First-principles data

When an In atom (bonded to 5 O; 3.91 Å from the defect) at an O vacancy (charge +2; the missing O was bonded to 1 In and 2 Ga; nearest metals Ga at 1.8 Å, In at 2.1 Å, Ga at 2.6 Å, Ga at 3.2 Å and In at 3.3 Å) in amorphous In-Ga mixed oxide with a molar In-to-Ga ratio of 1:2 is calculated with LAK on r²SCAN geometries (remark: such values missed their lab check, which had only other elements; a learned potential made the glass; includes a lasting rearrangement of the glass), the ¹¹⁵In C_Q is -149 MHz.
When an In atom (bonded to 6 O; 3.47 Å from the defect) at interstitial H (charge -1; as H on metal; nearest metals Zn at 1.8 Å, In at 1.9 Å, Zn at 2.3 Å, Zn at 2.9 Å and In at 3.5 Å) in amorphous In-Zn mixed oxide with a molar In-to-Zn ratio of 2:1 is calculated with HSE06 on r²SCAN geometries (remark: such values missed their lab check, which had only other elements; a learned potential made the glass; usually not the lowest form at this charge; the sign means little, as η is near 1), the ¹¹⁵In C_Q is -194 MHz.
We ran HSE06 on r²SCAN geometries on an In atom (with a share of the trapped electrons; neighbours O at 2.06, 2.08, 2.20 and 2.24 Å; nearest metal In at 3.01 Å; 1.96 Å from the defect) at an O vacancy (charge 0; the missing O was bonded to 3 In and 1 Ga; nearest metals In at 1.7 Å, In at 2.0 Å, Ga at 2.4 Å, In at 2.7 Å and In at 3.6 Å) in amorphous In-Ga oxide (In:Ga = 3:1) (remark: such values missed their lab check, which had only other elements; a learned potential made the glass; the sign means little, as η is near 1) and found that its ¹¹⁵In C_Q is 207 MHz and its electric field gradient asymmetry parameter is 0.88.
We ran DFT-r2SCAN on an In atom (bonded to 5 O; to 6 O without the defect; 2.54 Å from the defect) at an O vacancy (charge +2; the missing O was bonded to 2 In and 1 Zn; nearest metals Zn at 2.3 Å, In at 2.5 Å, In at 2.9 Å, Zn at 3.2 Å and In at 3.2 Å) in amorphous In-Zn mixed oxide with a molar In-to-Zn ratio of 5:1 (remark: such values missed their lab check, which had only other elements; a learned potential made the glass; the sign means little, as η is near 1) and found that its ¹¹⁵In C_Q is -231 MHz and its electric field gradient asymmetry parameter is 0.90.
When an In atom (bonded to 6 O at 2.07 to 2.33 Å) in amorphous indium gallium zinc oxide with an atomic ratio of In:Ga:Zn = 3:2:1 (defect-free, quenched sample 6) is calculated with LAK on r²SCAN geometries (remark: such values missed their lab check, which had only other elements; a learned potential made the glass), the ¹¹⁵In C_Q is 175 MHz.
We ran DFT-r2SCAN on an In atom (bonded to 6 O; to 5 O without the defect; 2.07 Å from the defect) at an O vacancy (charge +2; the missing O was bonded to 3 In and 1 Ga; nearest metals Ga at 1.8 Å, In at 2.1 Å, In at 2.1 Å, In at 2.6 Å and Ga at 3.8 Å) in amorphous In-Ga mixed oxide with a molar In-to-Ga ratio of 2:1 (remark: such values missed their lab check, which had only other elements; a learned potential made the glass; includes a lasting rearrangement of the glass) and found that its ¹¹⁵In C_Q is -176 MHz and its electric field gradient asymmetry parameter is 0.65.
When an In atom (bonded to 5 O; 3.64 Å from the defect) at an O vacancy (charge 0; the missing O was bonded to 4 In; nearest metals In at 1.8 Å, In at 2.0 Å, In at 2.4 Å, In at 2.7 Å and In at 3.6 Å) in amorphous indium gallium zinc oxide with an atomic ratio of In:Ga:Zn = 4:1:1 is calculated with DFT-r2SCAN (remark: such values missed their lab check, which had only other elements; a learned potential made the glass; it may ionize in a larger cell), the ¹¹⁵In C_Q is 194 MHz and the electric field gradient asymmetry parameter is 0.35.
When an In atom (bonded to 6 O; 2.67 Å from the defect) at interstitial H (charge -1; as a hydroxyl; nearest metals Ga at 2.5 Å, In at 2.7 Å, Ga at 2.7 Å, In at 2.9 Å and Ga at 3.1 Å) in amorphous indium gallium zinc oxide with an atomic ratio of In:Ga:Zn = 3:1:1 is calculated with HSE06 on r²SCAN geometries (remark: such values missed their lab check, which had only other elements; a learned potential made the glass; it may ionize in a larger cell; metals trap two of the electrons, and in HSE06 such forms are almost never as stable as charge +1; includes a lasting rearrangement of the glass), the ¹¹⁵In C_Q is 161 MHz.
We ran LAK on r²SCAN geometries on an In atom (bonded to 6 O at 2.06 to 2.51 Å) in amorphous In-Ga-Zn oxide (In:Ga:Zn = 10:1:1) (defect-free, quenched sample 6) (remark: such values missed their lab check, which had only other elements; a learned potential made the glass) and found that its ¹¹⁵In C_Q is -340 MHz.
We ran LAK on r²SCAN geometries on an In atom (bonded to 4 O; to 5 O without the defect; 2.79 Å from the defect) at an O vacancy holding two H (charge 0; as two H on metals; the missing O was bonded to 3 In and 1 Ga; nearest metals Ga at 1.9 Å, In at 2.3 Å, In at 2.4 Å, In at 2.8 Å and Zn at 3.3 Å) in amorphous InGaZnO4 of low density (5.53 g/cm³) (remark: such values missed their lab check, which had only other elements; a learned potential made the glass; includes a lasting rearrangement of the glass) and found that its ¹¹⁵In C_Q is -215 MHz.
When an In atom (bonded to 5 O; 3.53 Å from the defect) at an O vacancy (charge 0; the missing O was bonded to 2 In and 2 Zn; nearest metals In at 1.5 Å, Zn at 1.9 Å, Zn at 2.4 Å, In at 2.5 Å and Zn at 2.9 Å) in amorphous In-Zn oxide (In:Zn = 1:2) is calculated with LAK on r²SCAN geometries (remark: such values missed their lab check, which had only other elements; a learned potential made the glass; includes a lasting rearrangement of the glass), the ¹¹⁵In C_Q is 137 MHz.
We ran DFT-r2SCAN on an In atom (bonded to 5 O; 3.65 Å from the defect) at interstitial H (charge +1; as a hydroxyl; nearest metals Ga at 2.5 Å, In at 2.7 Å, In at 2.9 Å, Zn at 3.1 Å and Ga at 3.1 Å) in amorphous In-Ga-Zn oxide (In:Ga:Zn = 2:3:1) (remark: such values missed their lab check, which had only other elements; a learned potential made the glass) and found that its ¹¹⁵In C_Q is -236 MHz and its electric field gradient asymmetry parameter is 0.32.